DFT results

[r2SCAN] KEr(SeO4)2 (space group P-3, No. 147): electron effective mass = 0.61 m₀